Computed values

2L-ZrSe2 (antiparallel, AbC AcB → AbC BaC sliding), at +2% biaxial strain, sites lettered from the bottom, anions in capitals | optB86b-vdW (remark: the same calculation in r2SCAN+rVV10 missed its lab check; sensitive to the choice of valence shells) | width of a shear stacking boundary according to the Frenkel-Kontorova model 4.28 nm
2L-SnS2 (antiparallel, AbC AcB → AbC BaC sliding), sites lettered from the bottom, anions in capitals | DFT (LDA) (remark: the same calculation in r2SCAN+rVV10 missed its lab check) | width of a shear stacking boundary according to the Frenkel-Kontorova model 3.21 nm